isolated slab with 8 metal-atom layers built from bulk P42/nmc ZrO₂ in the (112) orientation, indexed with a = 3.6 Å, b = 3.6 Å, c = 5.2 Å, (1×2) surface cell, unpassivated
functional: LDA on r2SCAN+rVV10 geometries
remark: not checked against measurements
energy of the parent bulk crystal relative to the bulk monoclinic (P21/c) phase: 54.7 meV per cation

unsupported (010) nanosheet comprising 6 cationic layers of orthorhombic Pbcn-Hf₀.₅Zr₀.₅O₂, Miller indices referred to a 4.9 × 5.7 × 5.2 Å cell, alternating Hf and Zr planes, 1 H₂O adsorbed per 26 Å² cell on each surface
functional: r2SCAN on r2SCAN+rVV10 geometries
remark: not checked against measurements
energy of the parent bulk crystal relative to the bulk monoclinic (P21/c) phase: 107.4 meV per cation

a free-standing (001) film of 4 cation layers cut from tetragonal (P42/nmc) HfO2, indexed on a 3.6 × 3.6 × 5.2 Å cell, in-plane lattice relaxed, with areas as cut, bare
functional: HSE06 on r2SCAN+rVV10 geometries
remark: not checked against measurements
energy of the parent bulk crystal relative to the bulk monoclinic (P21/c) phase: 154.7 meV per cation